Calculated properties

Within MACE-MPA-0 (machine-learned potential), ordered Ca4Zn0.5Cd0.5O5 [R-3m, rhombohedral] is found to have a modulus of rigidity (Hill average) of 55.10 GPa, an E_Hill of 141.8 GPa, a C11 of 186.9 GPa, a C12 of 81.06 GPa, a C13 of 61.64 GPa and a C33 of 214.5 GPa.
Within MACE-MPA-0 (machine-learned potential), BiRuO3 (bismuth ruthenium oxide) [R3c, rhombohedral] is found to have a modulus of rigidity (Hill average) of 36.34 GPa, an E_Hill of 99.27 GPa, a C11 of 211.3 GPa, a C12 of 155.0 GPa, a C13 of 92.49 GPa and a C33 of 116.0 GPa.
TiAgAl intermetallic [P3m1, trigonal] was studied in MACE-MPA-0 (machine-learned potential), where its modulus of rigidity (Hill average) equals 25.94 GPa, its E_Hill equals 71.25 GPa, its C11 equals 136.8 GPa, its C12 equals 82.02 GPa, its C13 equals 57.18 GPa and its C33 equals 176.9 GPa.
Within PET-OMat-S (machine-learned potential), RuCoNi2Si8 (ruthenium cobalt nickel silicide) [P4mm, tetragonal] is found to have a modulus of rigidity (Hill average) of 45.04 GPa, an E_Hill of 122.9 GPa, a C11 of 203.0 GPa, a C12 of 106.3 GPa, a C13 of 137.2 GPa and a C33 of 196.8 GPa.
Within PET-OMat-S (machine-learned potential), TlBiO3 (thallium bismuth oxide) [Pm-3m, cubic] is found to have a modulus of rigidity (Hill average) of 50.33 GPa, an E_Hill of 128.4 GPa, a C11 of 191.5 GPa, a C12 of 47.55 GPa, a C44 of 39.47 GPa and a ν_VRH of 0.276.
Measurements on LiF (Fm-3m) find a shear modulus of 48.46 GPa (rock salt, 297 K, adiabatic, Hill average from single-crystal constants, resonance), a Young's modulus of 110 GPa, a C11 of 113.97 GPa (NaCl type, single crystal, 298 K), a C12 of 42.6 GPa (single crystal, 293 K, ultrasonic), a C44 of 63.64 GPa (NaCl type, single crystal, 298 K) and a Poisson's ratio of 0.216 (NaCl structure, polycrystal, 298 K, Voigt-Reuss-Hill average of single-crystal constants, from single-crystal elastic constants). Within PET-OMAD-S (machine-learned potential), lithium fluoride is found to have a modulus of rigidity (Hill average) of 56.26 GPa, an E_Hill of 138.5 GPa, a C11 of 143.6 GPa, a C12 of 56.90 GPa, a C44 of 67.01 GPa and a ν_VRH of 0.231.
Ni3SeO6 [R3] was studied in PET-OMat-S (machine-learned potential), where its modulus of rigidity (Hill average) equals 81.86 GPa, its E_Hill equals 209.8 GPa, its C11 equals 293.8 GPa, its C12 equals 120.2 GPa, its C13 equals 91.95 GPa and its C33 equals 253.5 GPa.
Within MACE-MPA-0 (machine-learned potential), BiIn2GaO6 (bismuth indium gallium oxide) [R3, rhombohedral] is found to have a modulus of rigidity (Hill average) of 51.49 GPa, an E_Hill of 136.6 GPa, a C11 of 232.4 GPa, a C12 of 127.0 GPa, a C13 of 80.15 GPa and a C33 of 170.0 GPa.
Within MACE-MPA-0 (machine-learned potential), ZrVH4 (zirconium vanadium hydride) [R-3m, rhombohedral] is found to have a modulus of rigidity (Hill average) of 47.07 GPa, an E_Hill of 127.3 GPa, a C11 of 210.5 GPa, a C12 of 107.8 GPa, a C13 of 110.1 GPa and a C33 of 214.6 GPa.
As measured, ZnO (P63mc) has a shear modulus of 44.3 GPa and a Young's modulus of 127 GPa. Within rigid-ion Morse (force field), ZnO [P42/mnm] is found to have a modulus of rigidity (Hill average) of 29.06 GPa, an E_Hill of 81.45 GPa, a C11 of 141.8 GPa, a C12 of 121.4 GPa, a C13 of 132.7 GPa and a C33 of 236.0 GPa.
Fe4Co3Pd [P4/mmm] was studied in MACE-MPA-0 (machine-learned potential), where its modulus of rigidity (Hill average) equals 74.35 GPa, its E_Hill equals 196.9 GPa, its C11 equals 254.1 GPa, its C12 equals 132.3 GPa, its C13 equals 171.2 GPa and its C33 equals 225.6 GPa.
ordered Cd0.5Zn0.5Te [R3m, rhombohedral] was studied in LDA, where its modulus of rigidity (Hill average) equals 19.20 GPa, its E_Hill equals 51.02 GPa, its C11 equals 77.96 GPa, its C12 equals 35.36 GPa and its C13 equals 32.99 GPa.
Within PBE+D3(BJ), PbMnI4 (lead manganese iodide) [R-3m, rhombohedral] (on the lattice of PbCdI4) is found to have a modulus of rigidity (Hill average) of 6.64 GPa, an E_Hill of 16.78 GPa, a C11 of 27.34 GPa, a C12 of 10.77 GPa, a C13 of 5.17 GPa and a C33 of 15.55 GPa.
niobium phosphide [P-6m2, hexagonal] was studied in PET-MAD-S 1.6 (machine-learned potential), where its modulus of rigidity (Hill average) equals 112.7 GPa, its E_Hill equals 276.7 GPa, its total energy with respect to the I41md structure equals -7.01 meV atom⁻¹, its ν_VRH equals 0.227, its polycrystalline longitudinal sound velocity equals 7.041 km s⁻¹ and its transverse elastic wave velocity in the polycrystal equals 4.184 km s⁻¹.
Within PBE, CdSc2O4 [Fd-3m] is found to have a modulus of rigidity (Hill average) of 56.63 GPa, an E_Hill of 149.7 GPa, a C11 of 189.8 GPa, a C12 of 115.0 GPa and a C44 of 74.83 GPa.
Within PET-MAD-S 1.6+D3(BJ) (machine-learned potential), Cs4BiTaCl12 (cesium bismuth tantalum chloride) [P-3m1, trigonal] is found to have a modulus of rigidity (Hill average) of 7.52 GPa, an E_Hill of 18.58 GPa, a C11 of 23.83 GPa, a C12 of 7.46 GPa, a C13 of 5.83 GPa and a C33 of 20.04 GPa.
Within PET-OMat-S (machine-learned potential), ZrNbCN [Pmm2] is found to have a modulus of rigidity (Hill average) of 99.75 GPa, an E_Hill of 260.5 GPa, a ν_VRH of 0.306, a polycrystalline longitudinal sound velocity of 7.062 km s⁻¹, a transverse elastic wave velocity in the polycrystal of 3.735 km s⁻¹ and an elastic Debye temperature θD of 540.0 K.
Within MACE-MPA-0 (machine-learned potential), InBPAs [Pm, monoclinic] is found to have a modulus of rigidity (Hill average) of 22.57 GPa, an E_Hill of 61.21 GPa, a ν_VRH of 0.356, a calculated Vickers hardness (empirical relation) of 3.409 GPa, a polycrystalline longitudinal sound velocity of 4.521 km s⁻¹ and a transverse elastic wave velocity in the polycrystal of 2.139 km s⁻¹.
Zn2InAl3O8 [Cm] was studied in SevenNet-0 (machine-learned potential), where its modulus of rigidity (Hill average) equals 62.56 GPa, its E_Hill equals 167.0 GPa, its ν_VRH equals 0.335, its polycrystalline longitudinal sound velocity equals 7.109 km s⁻¹, its transverse elastic wave velocity in the polycrystal equals 3.545 km s⁻¹ and its elastic Debye temperature θD equals 535.2 K.
Within SevenNet-l3i5+D3(BJ) (machine-learned potential), In6GaAlN8 [Pm] is found to have a modulus of rigidity (Hill average) of 56.09 GPa, an E_Hill of 148.5 GPa, a ν_VRH of 0.324, a calculated Vickers hardness (empirical relation) of 8.470 GPa, a polycrystalline longitudinal sound velocity of 5.798 km s⁻¹ and a transverse elastic wave velocity in the polycrystal of 2.959 km s⁻¹.
Hf3ZrCN3 [Pmm2, orthorhombic] was studied in PET-MAD-S 1.6 (machine-learned potential), where its modulus of rigidity (Hill average) equals 148.6 GPa, its E_Hill equals 363.4 GPa, its ν_VRH equals 0.223, its polycrystalline longitudinal sound velocity equals 5.947 km s⁻¹, its transverse elastic wave velocity in the polycrystal equals 3.552 km s⁻¹ and its elastic Debye temperature θD equals 511.3 K.
Mn3Fe3Sn2 [P-6m2] was studied in SevenNet-l3i5 (machine-learned potential), where its modulus of rigidity (Hill average) equals 54.53 GPa, its E_Hill equals 147.1 GPa, its C11 equals 226.6 GPa, its C12 equals 131.9 GPa, its C13 equals 113.2 GPa and its C33 equals 291.0 GPa.
ordered MgSe0.4Te0.6 [R3m, rhombohedral] was studied in PET-MAD-S 1.6 (machine-learned potential), where its modulus of rigidity (Hill average) equals 14.98 GPa, its E_Hill equals 39.90 GPa, its C11 equals 63.51 GPa, its C12 equals 29.02 GPa, its C13 equals 25.11 GPa and its C33 equals 69.71 GPa.
ordered Sr0.5Ca1.5ZnP2 [Amm2, orthorhombic] was studied in PET-MAD-S 1.6 (machine-learned potential), where its modulus of rigidity (Hill average) equals 16.62 GPa, its E_Hill equals 44.03 GPa, its ν_VRH equals 0.324, its polycrystalline longitudinal sound velocity equals 4.724 km s⁻¹, its transverse elastic wave velocity in the polycrystal equals 2.408 km s⁻¹ and its elastic Debye temperature θD equals 268.5 K.